Task: estimate the r2SCAN meta-GGA result for CaO$_2$ (calcium dioxide) in #15.
Answer: formation energy per atom -2.16 eV/atom
When CaO2 (C11, I4/mmm) is measured, the formation enthalpy is -652.7 kJ/mol, or -2.255 eV/atom (298.15 K).

Task: estimate the MS-B86bl result for RuSi (ruthenium monosilicide) in #62 (remark: doubtful: it includes the strain energy of another functional's geometry).
Answer: formation energy per atom -0.54 eV/atom
Experiment gives RuSi (phase not stated) a formation enthalpy of -67 kJ/mol (298 K).

Q: What does r2SCAN meta-GGA give for MgCdZn4S6 in P3m1?
A: The formation energy per atom is -1.06 eV/atom.

Task: estimate the HSE06 hybrid DFT result for Fe6SiGe2 in P-62m (remark: doubtful).
Answer: formation energy per atom -0.01 eV/atom